Task: estimate the PBEsol result for the (11-20) surface of Cd2HgS2Te (space group P3m1) (4.3 Å film).
Answer: surface formation energy 0.22 J/m^2